Simulation summary

[r2SCAN on HSE06 geometries] monoclinic hafnia (space group P2₁/c, no. 14), (Nb(Hf)–In(Hf)) defect complex, charge -1, spin 1/2, about C1 symmetry, nucleus: O with 3 Hf at 2.15 to 2.26 Å and 1 Nb at 2.16 Å, 2.16 Å from the atom with the most spin: electric quadrupole interaction constant eQV_zz/h of O-17 = -0.99 MHz, atomic spin population (Voronoi partitioning) = 0.037 electrons
[r2SCAN on HSE06 geometries] beta-gallium(III) oxide (space group C2/m, no. 12), (Li(Ga)–Fe(Ga)) defect complex, charge 0, spin 5/2, on the Ga site with 4 O at a mean 1.84 Å and the Ga site with 6 O at a mean 2.00 Å, about C1 symmetry, nucleus: O with 2 Ga at 1.83 to 1.98 Å and 1 Fe at 1.94 Å, 1.94 Å from the atom with the most spin: electric quadrupole interaction constant eQV_zz/h of O-17 = 4.88 MHz, atomic spin population (Voronoi partitioning) = 0.138 electrons
[r2SCAN on HSE06 geometries] corundum (aluminum oxide), (V(Al)–Ca(Al)) defect complex, charge -3, spin 1/2, about C1 symmetry, nucleus: O with 2 Al at 1.79 to 1.83 Å and 1 Ca at 2.07 Å, with the most spin: electric quadrupole interaction constant eQV_zz/h of O-17 = -11.3 MHz, atomic spin population (Voronoi partitioning) = 0.617 electrons
[r2SCAN on HSE06 geometries] monoclinic ZrO2 (space group P21/c), Mg on Zr's site next to interstitial H, charge 0, spin 1/2, about C1 symmetry, nucleus: O with 2 Zr at 2.08 to 2.12 Å and 1 O at 2.35 Å, with the most spin (remark: this charge is never the stable one): electric quadrupole interaction constant eQV_zz/h of O-17 = -11.3 MHz, atomic spin population (Voronoi partitioning) = 0.654 electrons
[DD-PBE0 on HSE06 geometries] tetragonal hafnium orthosilicate (HfSiO₄) (space group I4₁/amd, no. 141), (Si(Hf)–N(O)) defect complex, charge 0, spin 1/2, about Cs symmetry, nucleus: O with 1 Si at 1.63 Å and 2 Hf at 2.11 to 2.27 Å, 2.92 Å from the atom with the most spin, mean of 2 alike (remark: the sign means little, as η is near 1): electric quadrupole interaction constant eQV_zz/h of O-17 = -2.85 MHz